Calculated properties

Compound	Symmetry	Method	Calculated band gap [eV]
Li4FeO4	No. 2	r2SCAN+U	0.56
TlMgTeI	No. 156	r2SCAN+rVV10	2.13
Sr6PaO8	Fm-3m	r2SCAN	0.26
La5AlS4	No. 87	r2SCAN+rVV10	0.00
GdYV2O8	No. 119	HSE06	4.47
YPt3O6	No. 65	HSE06	0.00
K3Hg2SbO6	No. 12	r2SCAN	1.83
Bi2CuFeO6	No. 146	HSE06	1.31